{"formula": "amorphous 3:1:1 indium-gallium-zinc oxide", "case": "O atom (bonded to 3 In and 1 Zn; 3.37 Å from the defect) at an O vacancy (charge 0; the missing O was bonded to 3 In and 1 Zn; nearest metals In at 2.0 Å, In at 2.1 Å, Zn at 2.5 Å, In at 2.7 Å and Zn at 2.9 Å)", "xc": "HSE06 on r2SCAN geometries", "remark": "such values missed their lab check; a learned potential made the glass; it may ionize in a larger cell; the sign means little, as η is near 1", "electric quadrupole coupling constant C_Q of the O-17 nucleus [MHz]": -1.30}
{"formula": "reaction Sc(CH3C(O)CHC(CH2)O)(acac)* → Sc(acac)* + CH3C(O)CHC(CH2)O* on Sc/Si-terminated ScSi(010) (axes c < a < b)", "case": "acac: acetylacetonate", "xc": "harmonic transition-state theory on rev-vdW-DF2", "remark": "this method missed its lab check on barriers; only an estimate, as no saddle converged", "log10 of the rate constant of the forward reaction in s⁻¹ at 200 °C": -10.4, "log10 of the rate constant of the forward reaction in s⁻¹ at 300 °C": -6.4, "log10 of the rate constant of the forward reaction in s⁻¹ at 400 °C": -3.6, "log10 of the reverse rate coefficient in s⁻¹ per surface site at 300 °C, for unit coverages of the reacting species": 8.3}
{"formula": "a free-standing (0001) film of 6 cation layers cut from wurtzite (P63mc) ZnO", "case": "2×2 cell, with 4 × (NH2⁻ added on the positive face and H⁺ added on the negative face) per 36 Å² cell", "xc": "r2SCAN+rVV10", "remark": "not checked against measurements", "mean Bader charge of peroxide O bound to no cations (at the polarization's positive face) [e]": 0.01, "mean bond length of peroxide O bound to 1 cation (at the polarization's positive face) [Å]": 2.17, "mean Bader charge of peroxide O bound to 1 cation (at the polarization's positive face) [e]": 0.04, "average cation–OH bond length for 1-fold coordinated OH on the positive polar surface [angstrom]": 1.99, "average Bader charge of OH coordinated to 1 cation on the positively polarized surface [e]": -0.72}
{"formula": "Si₂N₂O (disilicon dinitride oxide)", "sg": "Cmc2₁", "case": "O_{N}-B_{Si} associate, charge +1, spin 1/2, about C1 symmetry, nucleus: N with 1 B at 1.55 Å and 2 Si at 1.82 to 1.84 Å, with the most spin", "xc": "r2SCAN on HSE06 geometries", "¹⁴N quadrupole coupling constant e²qQ/h [MHz]": 2.64, "net spin within the atom's Voronoi cell [electrons]": 0.672}
{"formula": "clean Ag(111)", "case": "ordered monolayer of the phosphonic acid C7H9O3P (R-PO(OH)2 → RPO3H* + ½ H2, R = benzyl), 3.47 molecules per square nanometre, with 1 in the computational cell", "xc": "BEEF-vdW on rev-vdW-DF2 geometries", "remark": "this kind of calculation missed its lab check; such changes were mostly too negative", "WF shift vs. uncoated substrate [eV]": -0.35}
{"formula": "one Ru atom coadsorbed with 0.25 monolayer of C on Ir(111)", "xc": "r2SCAN+rVV10", "remark": "this method missed its lab check on metal adatoms; the added element's arrangement is assumed", "adsorption energy relative to the free atom (negative = bound) [eV]": -7.229}
{"formula": "Si(100)-2×1 saturated with one OH and one H per dimer (OH groups aligned on one side of the row)", "case": "those unreacted Si-H bonds that were held in place (4 per cell) around the step O-H* + Hf(NEtMe)4 → O-Hf(NEtMe)3* + HNEtMe, in-plane cell area of 1.2 nm²", "xc": "finite-field PBEsol", "remark": "not checked against measurements; each bond is taken as a local mode", "summed IR stretch intensity (before the step, E ⊥ surface) [km/mol]": 57}
{"formula": "alpha-quartz SiO2", "sg": "P3221", "case": "C on Si's site next to S on O's site, charge +1, spin 1/2, about C1 symmetry, nucleus: O with 2 Si at 1.61 Å, 3.15 Å from the atom with the most spin", "xc": "DD-PBE0 on HSE06 geometries", "isotropic hyperfine parameter a for ¹⁷O [MHz]": -3.26, "¹⁷O anisotropic HFCC A_aniso (A∥ = A_iso + 2A_aniso) [MHz]": -1.14, "¹⁷O quadrupolar coupling constant C_Q [MHz]": -5.49, "net spin within the atom's Voronoi cell [electrons]": 0.008}
{"formula": "amorphous 1:4:1 indium-gallium-zinc oxide", "case": "O atom (bonded to 2 In and 1 Ga; to 2 In and 2 Ga without the defect; 2.75 Å from the defect) at an O vacancy holding two H (charge 0; as two H on metals; the missing O was bonded to 3 Ga; nearest metals Ga at 2.1 Å, Ga at 2.3 Å, Ga at 2.9 Å, Zn at 3.0 Å and Ga at 3.2 Å)", "xc": "LAK on r2SCAN geometries", "remark": "such values missed their lab check; a learned potential made the glass; includes a lasting rearrangement of the glass", "electric quadrupole coupling constant C_Q of the O-17 nucleus [MHz]": 4.59}
{"formula": "Cu solute at the Σ5(210)[001] STGB in bcc W", "case": "W substitutional site, 0.3 Å off the boundary plane, 1 solute/0.90 nm²", "xc": "r2SCAN", "remark": "this method missed its lab check", "energy of the segregated solute minus that of the solute on a substitutional site in bulk W [eV]": -1.68}
{"formula": "monoclinic HfO2", "sg": "P21/c", "case": "F on O's site next to In on Hf's site, on the O site with 3 Hf neighbours at a mean 2.08 Å, net spin 1 μB at charge +1 and 0 μB at charge 0", "xc": "HISS", "remark": "such values missed their lab check", "classical (Franck-Condon) emission energy for radiative electron capture at charge +1 [eV]": 4.27}
{"formula": "amorphous 2:3:1 indium-gallium-zinc oxide", "case": "Ga atom (bonded to 4 O at 1.77 to 1.92 Å), quenched structure 7, no defects", "xc": "HSE06 on r2SCAN geometries", "remark": "such values missed their lab check; a learned potential made the glass", "gallium-71 quadrupolar coupling C_Q [MHz]": -27.4}